Simulation summary

formula & symmetry & case & method & remark & result \\
\hline
AlP & R-3, #148 & - & DFT-r2SCAN & - & cell volume per atom 23 Å^3/atom \\
CdZn2F6 & Pbcn & (311) surface & DFT-r2SCAN & - & E$_{vac}$ − E$_{VBM}$ 8.2 eV \\
MgTaF$_7$ & Imma, #74 & - & DFT-HSE06 & - & calculated band gap 7.2 eV \\
Ti3Pt2Au2C2 & R-3m & - & DFT-r2SCAN & - & calculated band gap 0.0 eV \\
Hg$_4$Ti$_6$Ta$_4$O$_{25}$ & P2/c, #13 & - & r²SCAN+U & - & E$_f$ -2.7 eV atom⁻¹ \\
MgSnO$_3$ & P-31c, #163 & - & DFT-r2SCAN & - & E$_f$ -2.2 eV atom⁻¹ \\
HgZn2Be2S5 & P21 & - & r²SCAN+rVV10 & - & E$_f$ -0.9 eV atom⁻¹ \\
Sr10Ca2Ga4Al10O32Te & I-4 & (211) surface & DFT-r2SCAN & may be polar & γ$_{surf}$ 1.1 J m-2 \\